Q: What does VASP (PBEsol with hybrid band edges) give for lithium-doped CuI containing 40 mol% CuBr, with a dopant concentration of 10^18.5 cm⁻³, grown at 200 °C and anion share 1?
A: The log10 of the hole concentration in cm⁻³ is 18.37 and the log₁₀(compensating charge density/cm⁻³) is 17.12.

Task: estimate the VASP (PBEsol) result for SnSe doped to 10^19.9 cm⁻³ with sodium and grown at 540 °C with the anion chemical potential a fraction 1 of the way from the anion-poor to the anion-rich limit.
Answer: log10 of the hole concentration in cm⁻³ 20.26 and log₁₀(compensating charge density/cm⁻³) 14.15